First-principles data

## S substituting for Si at the metastable form of the coincidence interface of C54 TiSi2(001) with N-terminated TiN(111), most stable site, one solute atom per 1.38 nm², matched at 7:19 surface cells, rotated by 4.2°, TiN strained by -3.1% and -3.6%, with a the shortest axis and c the longest
r²SCAN results
remark: an idealized interface, with no sites tried inside the TiN; the clean interface may be only metastable
shortest S-Ti distance from the solute: 2.38 Å
shortest S-Si distance from the solute: 2.68 Å
Bader charge of the S solute: -1.22 e
Voronoi volume of the S solute: 14.9 Å³

## amorphous Ga-Zn-O with Ga:Zn = 1:5, Zn atom (bonded to 5 O; 3.84 Å from the defect) at interstitial H (charge -1; as H on metal; nearest metals Zn at 1.6 Å, Zn at 1.8 Å, Zn at 1.9 Å, Zn at 3.3 Å and Zn at 3.4 Å)
r²SCAN results
remark: such values missed their lab check; a learned potential made the glass; usually not the lowest form at this charge
quadrupole coupling C_Q of ⁶⁷Zn: -16.3 MHz
field-gradient asymmetry η: 0.81

## gas-phase reaction Ti(C5Me5)(OMe)3 + NH3 → Ti(NH2)(OMe)3 + C5Me5H
PBE0-D3(BJ) results
remark: not checked against measurements; the barrier from the reactants' complex may be much higher
activation enthalpy at 298 K (one step, from separated reactants): 139.8 kJ/mol
activation entropy at 298 K and 1 bar (one step, from separated reactants): -125 J/(mol K)

## (110)-oriented silicon with hydrogen surface termination outside the reaction site, band of the umbrella of SiH3 bonded to Si (one mode per cell) at the reacting site after the step SiH4(g) → SiH3* + H* (at two bonded surface atoms (bare Si and bare Si)), in-plane cell area of 1.3 nm²
rev-vdW-DF2 results
remark: not checked against measurements; the product may have lower forms
infrared intensity (per cell, field normal to the surface): 96 km/mol